Simulation summary

Calculations on an isolated sheet of Sb2SeTe2 (P2_1/m, No. 11) (layer count 1) with rVV10 yield a ΔE_f of -0.07 eV/atom.
Calculations on CoPtSn8 (C222) with MACE-MPA-0 (machine-learned potential) yield a ΔE_f of -0.17 eV/atom.
Calculations on InGaSe3 (C2/m, No. 12) with r2SCAN+D3(BJ) yield a ΔE_f of -0.62 eV/atom.
With PBEsol, we obtain for Fe2Ni3Al3 (Amm2) a ΔE_f of -0.45 eV/atom.
With r2SCAN, we obtain for Sc2HfZr3Al6 (Imm2, No. 44) a ΔE_f of -0.46 eV/atom.
With optB88-vdW, we obtain for SrPdRuGe2 (I-4m2, No. 119) (remark: doubtful: it includes the strain energy of another functional's geometry) a ΔE_f of -0.53 eV/atom.
With HSE06+D3(BJ), we obtain for Sb2STe2 (P2/m, No. 10) a ΔE_f of -0.15 eV/atom.
With r2SCAN, we obtain for La2Zn4Ge2CN (C2/m, No. 12) a ΔE_f of -0.43 eV/atom.